When monoclinic Sc6ZrN7 (C2/m) is calculated with DFT-r2SCAN, the total magnetic moment per atom is 0.0 μB/atom.

We ran DFT-r2SCAN on cubic LiTaIrAl (F-43m) and found that its total magnetic moment per atom is 0.0 μB/atom.

We ran r2SCAN+rVV10 on tetragonal PdBi4 (P4/mmm) and found that its total magnetic moment per atom is 0.0 μB/atom.

We ran r2SCAN+rVV10 on Mo2Re2N (R-3m) and found that its total magnetic moment per atom is 0.0 μB/atom.

We ran DFT-r2SCAN on rhombohedral PbHfO3 (R3c) and found that its total magnetic moment per atom is 0.0 μB/atom.

We ran DFT-r2SCAN on orthorhombic HfTa8MoGa2 (Cccm) and found that its total magnetic moment per atom is 0.0 μB/atom.

When rhombohedral La2TeBr2 (R-3m) is calculated with r2SCAN+rVV10, the total magnetic moment per atom is 0.0 μB/atom.

When ScGa2RhO6 (R-3m) is calculated with DFT-r2SCAN, the total magnetic moment per atom is 0.0 μB/atom.

When cubic Ni2BeAl (Fm-3m) is calculated with DFT-r2SCAN, the total magnetic moment per atom is 0.0 μB/atom.

When orthorhombic LiTiO(PO4) (Pnma) is calculated with DFT-r2SCAN, the total magnetic moment per atom is 0.0 μB/atom.

When monoclinic LaNdRhIrO6 (Cm) is calculated with DFT-r2SCAN (remark: 4f moments left out), the total magnetic moment per atom is 0.0 μB/atom.

We ran DFT-r2SCAN on cubic W6Fe6C (Fd-3m) and found that its total magnetic moment per atom is 1.1 μB/atom.

When SrLa2C6 (R-3m) is calculated with DFT-r2SCAN, the total magnetic moment per atom is 0.0 μB/atom.

We ran r2SCAN+U on monoclinic LiBaAlV2Si3O12 (P2_1) and found that its total magnetic moment per atom is 0.0 μB/atom.

We ran DFT-r2SCAN on MoB4 (P63/mmc) and found that its total magnetic moment per atom is 0.0 μB/atom.

When ZnHf2N2S2 (R-3m) is calculated with rev-vdW-DF2, the total magnetic moment per atom is 0.0 μB/atom.